DFT results

crystal	case	method	remark	result
gaseous InCl2(NSi2H6)⁺	doublet, cation of: dichloro(disilylamido)indium	ωB97X-D3(BJ)	the ion is at best metastable	zero-point energy 1.579 eV
amorphous oxide with a metal composition of In:Ga:Zn = 1:1:2	O atom (bonded to 1 In, 1 Ga and 1 Zn; 2.72 Å from the defect) at an O vacancy holding two H (charge 0; as two H on metals; the missing O was bonded to 1 In, 1 Ga and 2 Zn; nearest metals In at 1.9 Å, Zn at 2.4 Å, Zn at 2.4 Å, Ga at 2.7 Å and Zn at 3.4 Å)	HSE06 on r2SCAN geometries	such values missed their lab check; a learned potential made the glass; includes a lasting rearrangement of the glass; the sign means little, as η is near 1	nuclear quadrupole coupling constant C_Q of ¹⁷O 3.67 MHz
amorphous In-Ga-Zn oxide (In:Ga:Zn = 1:1:4)	In atom (neighbours O at 2.05, 2.06, 2.18, 2.19 and 2.30 Å; nearest metal Zn at 3.07 Å; 3.55 Å from the defect) at interstitial H (charge 0; as H on metal; nearest metals Zn at 1.7 Å, Zn at 2.0 Å, Zn at 3.0 Å, Zn at 3.2 Å and In at 3.3 Å)	HSE06 on r2SCAN geometries	a learned potential made the glass; the structure isn't a minimum in HSE06; this method's Ga and In couplings were 30 to 70% too small in two measured radicals; the isotropic part lacks core polarization; this form is never the stable one in HSE06	isotropic hyperfine interaction with the indium-115 nucleus -20.3 MHz; principal value of A(¹¹⁵In) with the smallest magnitude -19.7 MHz; A_mid(¹¹⁵In) (hyperfine principal value of intermediate magnitude) -20.5 MHz; principal value of A(¹¹⁵In) with the largest magnitude -20.7 MHz
amorphous oxide with a metal composition of In:Ga:Zn = 2:1:3	O atom (neighbours Ga at 2.01 Å (which has 4 O), Ga at 2.01 Å (4 O), Zn at 2.06 Å (4 O), Zn at 2.14 Å (4 O); 2.21 Å from the defect) at an O vacancy (charge +2; the missing O was bonded to 1 In, 1 Ga and 2 Zn; nearest metals Zn at 2.1 Å, Zn at 2.2 Å, In at 2.4 Å, Ga at 2.5 Å and In at 3.0 Å)	HSE06 ΔSCF on r2SCAN geometries	not checked against measurements; a learned potential made the glass; without the cell's charged background, about 0.2 eV higher per unit of positive charge	O 1s XPS binding energy shift vs. the mean over O atoms in the defect-free film 1.23 eV
alpha-quartz silica	(C_Si–F_O) defect complex, charge +1, atom: O with 1 C at 1.28 Å and 1 Si at 1.71 Å, 1.3 Å from the defect	r2SCAN	-	ground-state Bader charge of O -1.35 e; change in O Bader charge relative to the perfect crystal 0.27 e
initially clean Ge(100)-p(2×2) with buckled dimers after adsorption of 6.3 HF molecules per nm²	reaction HF(g) → HF(surface, split or whole), A = 1.28 nm² per surface cell	rev-vdW-DF2//r2SCAN+rVV10	r2SCAN+rVV10 missed its lab check on metals; a rebuilt layer, which a real surface needn't reach	coverage-averaged reaction energy, 0 → this coverage -0.90 eV; mean reaction energy between 4.7 nm⁻² and this coverage -0.44 eV
a shorted capacitor of tetragonal (P4mm) PbTiO3 (001) between MoO2-ended SrMoO3(001) electrodes	17 cation planes thick, ending in PbO, cubic perovskite SrMoO3 strained to fit the film, abrupt single-domain model	PBEsol on r2SCAN+rVV10 geometries	not checked against measurements; sensitive to the k-mesh; carriers spilled into the film in r2SCAN+rVV10, so barriers and fields reflect a pinned band edge, not the interface	out-of-plane electric field in the film (negative when opposite to the polarization) -2.6 MV/cm
an O vacancy in amorphous In2O3	-	DD-PBE0	a learned potential made the glass; not checked against measurements; only 4 of 28 sites gave a value; in r2SCAN it would probably ionise first at most sites; a larger cell would probably lower r2SCAN's barrier at most sites	std. dev. over sites of the lowest single-hop barrier for the vacancy to move, charge 0 0.80 eV
the gas-phase ion-pair formation e⁻ + GaF2(NH2) → GaF2⁻ + NH2⁺ + e⁻	-	ωB97M-V//ωB97X-D3(BJ)	not checked against measurements	0 K thermochemical threshold energy 11.87 eV
amorphous phase of InGaZnO4 (3 K/ps quench)	O atom (bonded to 2 In and 2 Ga; 3.28 Å from the defect) at an O vacancy (charge 0; the missing O was bonded to 1 In, 1 Ga and 1 Zn; nearest metals Ga at 1.5 Å, Zn at 1.8 Å, In at 1.8 Å, In at 3.4 Å and Zn at 3.4 Å)	r2SCAN	not checked against measurements; a learned potential made the glass; with the core hole its sign may differ	O 1s binding energy shift without final-state effects, relative to the O average in the defect-free film 0.16 eV; initial-state O 1s core-level binding energy shift relative to the same atom in the defect-free structure 0.06 eV
diamond cubic silicon	(Sb_Si–Cl_i) defect complex, spin magnetic moments of 1 and 0 μB in charge states +1 and 0, respectively, metastable in charge state 0	DD-r2SCAN	one charge is never the lowest (negative U); the pair isn't bound at some charges; such values missed their lab check	E_em for electron capture at q = +1 (vertical, if radiative) 0.11 eV; vertical defect-to-conduction-band transition energy, initial charge 0 0.63 eV; photon energy of vertical emission on hole capture at charge 0, if radiative 0.51 eV; vertical photoionisation energy for hole release from charge state +1 1.03 eV
gaseous MoMeF3	name: trifluoro(methyl)molybdenum	ωB97M-V without VV10//ωB97X-D3(BJ)	not checked against measurements	electronic contribution to the mean static polarizability 7.79 Å3